{"compound": "chalcopyrite AgGaS2", "space_group": "I-42d", "method": "BLYP", "remark": "the highest of several in any direction", "LO phonon at Γ [cm⁻¹]": 340}